First-principles data

low-cristobalite SiO$_{2}$(101) (single-silanol coverage: 4.9 nm⁻²), band of the Mo-O stretch of O bonded to Mo and Si (mixed with the Si-O stretch of O bonded to Mo and Si; one mode per cell) at the reacting site before the step O-MoCl4* + SiH4 → O-MoHCl3* + SiH3Cl (earlier: MoCl5 binds at O-H and loses Cl as HCl), cell area 1.6 nm² by PBEsol (remark: such values missed their lab check in r2SCAN+rVV10) → harmonic vibrational wavenumber ν̃ 953 1/cm